Computed values

amorphous-phase Si4O5N2, reaction Si-N + H2 → Si-H + H-N of one molecule with one Si-N bond, for one 1.84 Å Si–N bond giving a low transition state and a low product, where the attacked Si has 3 O and 1 N nearest neighbours and the leaving N has 3 Si at 110° and 142° to the bond
functional: PBE0-D3(BJ) on r2SCAN+rVV10 geometries
remark: not checked against measurements; a learned potential made the glass
energy of the molecular precursor state relative to the gas-phase molecule plus the empty glass: 0.26 eV

HfZrO4 (Cmmm, #65), Pt(i) defect
functional: G0W0@r2SCAN + r2SCAN relaxation energies
remark: a lower state may be missing; spin-orbit coupling matters here, and is left out; less sure for a partly filled d or f shell; the host's gap may be too narrow; not converged with the cell's size; not checked against measurements
E(+2/0) - E_VBM: 2.85 eV
E(0/−2) - E_VBM: 4.31 eV

amorphous In-Zn oxide (In:Zn = 1:2), In atom (neighbours O at 2.13, 2.15, 2.17, 2.19 and 2.46 Å; H at 1.84 Å; nearest metal In at 2.98 Å; 1.84 Å from the defect) at an O vacancy holding one H (charge +1; as H on metal; the missing O was bonded to 3 In and 2 Zn; nearest metals Zn at 1.9 Å, In at 2.1 Å, In at 2.5 Å, In at 2.7 Å and Zn at 2.7 Å)
functional: r2SCAN ΔSCF
remark: not checked against measurements; a learned potential made the glass; without the cell's charged background, about 0.2 eV higher per unit of positive charge
indium 3d core-level binding energy minus its mean value in the film without defects: -0.08 eV

Ta2Si (I4/mcm), free-standing 0.84 nm diameter [110] nanowire, 30 atoms per repeat, as Ta20Si10, 300 K, current along the wire
functional: PBEsol on rescaled r2SCAN geometries
remark: not checked against measurements; partly reconstructed from the ideal cut
G_ball: 2.18 G₀
specific ballistic conductance Gb/A: 0.309 ×10¹⁵ S/m²
conductance per unit cross section relative to bulk in the ballistic limit: 0.793
fraction of bulk conductivity at the same constant scattering time: 0.398
majority-spin fraction of the ballistic conductance: 58 %